TaW3 (R-3m, #166)
functional: DFT-PBE
stiffness matrix element C13: 201.2 GPa
stiffness matrix element C33: 420.7 GPa
stiffness matrix element C44: 130.9 GPa
Voigt-Reuss-Hill Poisson ratio ν_VRH: 0.306
aggregate compressional wave velocity VP: 4.897 km/s
speed of sound (shear waves, polycrystal): 2.591 km/s

La2SSe2 (P-6m2, #187)
functional: DFT-PBE
stiffness matrix element C13: 12.44 GPa
stiffness matrix element C33: 109.2 GPa
stiffness matrix element C44: 5.72 GPa

MnBi2Se2Te2 (R-3m, #166)
functional: DFT (LDA)
stiffness matrix element C13: 32.71 GPa
stiffness matrix element C33: 61.33 GPa
stiffness matrix element C44: 33.64 GPa

InGaS3 (R3c, #161)
functional: DFT-PBEsol
stiffness matrix element C13: 54.05 GPa
stiffness matrix element C33: 127.5 GPa
stiffness matrix element C44: 17.99 GPa